{"compound": "Ag2Sn2Bi", "space_group": "P4/mbm", "method": "r²SCAN", "V/N [Å³ per atom]": 24}
{"compound": "KGdGeS4", "space_group": "P21", "method": "r2SCAN+rVV10 shifted to the HSE06 gap", "lowest photon energy with direct absorption coefficient α_dir ≥ 1 μm⁻¹ [eV]": 3.63, "calculated absorption onset energy minus bandgap [eV]": 0.21, "lowest photon energy with direct absorption coefficient α_dir ≥ 10 μm⁻¹ [eV]": 4.00, "linear absorption coefficient (direct transitions, 589 nm) [per μm]": 0.00, "ideal solar cell efficiency for a 0.5 μm thick absorber with direct absorption only [%]": 0.8}
{"compound": "Sc5Sb4As", "space_group": "I4/mmm", "method": "r²SCAN", "mean Bader atomic volume of scandium [Å^3]": 12.1, "mean Bader atomic volume of antimony [Å^3]": 37.7, "mean Bader atomic volume of arsenic [Å^3]": 33.7}
{"compound": "Hf4GeC2As", "space_group": "P-6m2", "method": "r²SCAN", "ε′(633 nm)": -1.2, "imaginary part of the dielectric constant at a wavelength of 633 nm": 18}
{"compound": "Ba2InPaO6", "space_group": "Fm-3m", "method": "r2SCAN shifted to the HSE06 gap", "lowest photon energy with direct absorption coefficient α_dir ≥ 10 μm⁻¹ [eV]": 6.35, "linear absorption coefficient (direct transitions, 589 nm) [per μm]": 0.00, "ideal solar cell efficiency for a 0.5 μm thick absorber with direct absorption only [%]": 0.0}
{"compound": "YbZn11", "space_group": "I41/amd", "method": "r²SCAN", "formation enthalpy [eV per atom]": -0.2}
{"compound": "V2IrPt8", "space_group": "C2/m", "method": "r²SCAN", "ρλ product along the least favorable axis [×10⁻¹⁶ Ω m²]": 16.5, "spin polarisation of the current [%]": 19}
{"compound": "Mg5In6Sn", "space_group": "Immm", "method": "r²SCAN", "spectral reflectance R(λ) at 450 nm [%]": 86, "spectral reflectance R(λ) at 550 nm [%]": 86, "spectral reflectance R(λ) at 633 nm [%]": 86, "spectral reflectance R(λ) at 650 nm [%]": 87}